Simulation summary

With DFT (PBEsol), we obtain for Ru diffusion along the Σ3 (112)[1-10] symmetric tilt grain boundary in fcc Rh (remark: the same calculation in r2SCAN missed its lab check) a Ru_Rh–V_Rh pair migration barrier along [1-10] of 1.26 eV, a Ru_Rh–V_Rh pair migration barrier along [11-1] of 1.27 eV, a Ru interstitial/interstitialcy migration energy, [1-10] direction of 0.84 eV and a Ru interstitial/interstitialcy migration energy, [11-1] direction of 0.84 eV.